Crystal  Symmetry  Case  Method  Remark  Result
hydroxylated (101) face of α-cristobalite SiO$_2$ with 4.9 OH nm⁻² present as single silanols  -  band of the symmetric C-H stretch of CH3 bonded to C (one mode per cell) at the reacting site after the step O-H* + Si(nPr)(OMe)3 → O-Si(nPr)(OMe)2* + MeOH, supercell cross-section 1.6 nm²  PBEsol  the product may have lower forms  bond length averaged over the stretching bonds 1.105 angstrom
monoclinic O$_2$Zr  P2$_1$/c, #14  point defect Te$_\text{O}$, O sublattice position coordinated by 4 Zr atoms, mean separation 2.21 Å, total spin magnetization 0 μB (charge state +6), 1 μB (charge state +5)  HSE06  it has rearranged away from the named sites; one charge is never the lowest (negative U); an unsure charge correction; one vibration describes it poorly; such barriers missed their lab check, and real ones can be far lower  ΔE$_b$ for electron capture, q = +6 (classical, from potential energy curves along the configuration coordinate) 1.81 eV; Marcus barrier for conduction-band electron capture by the +6 charge state 0.45 eV
gas-phase reaction Si(OMe)3(StBu) → Si(OMe)3 + StBu  -  -  PBE0-D3(BJ)  not checked against measurements  BDE_298 382.8 kJ mol⁻¹; ΔS of reaction at T = 298 K and p = 1 bar 196 J/(mol K)
rebonded SB steps on clean Si(001)-(2×1)  -  reaction SiHCl3(g) → SiCl3* + H* (dissociative adsorption) at two neighbouring rebonded atoms at a step's foot (bare Si and bare Si), periodic surface cell, 4.73 nm²  HSE06-D3(BJ)//r2SCAN+rVV10  not checked against measurements; a structure isn't fully relaxed; the steps were kept buckled, though a level form with spins is lower in some methods  ΔE$_{rxn}$ from the separated reactants to the product -2.85 eV